Calculated properties

a-InGaZnO₄ obtained at a quenching rate of 270 K ps⁻¹, Zn atom (bonded to 4 O; 2.54 Å from the defect) at interstitial H (charge -1; as H on metal; nearest metals Ga at 1.5 Å, Zn at 2.5 Å, In at 2.6 Å, Zn at 2.9 Å and In at 3.3 Å)
functional: LAK on r2SCAN geometries
remark: such values missed their lab check; a learned potential made the glass; usually not the lowest form at this charge
C_Q (e²qQ/h) of ⁶⁷Zn: 21.1 MHz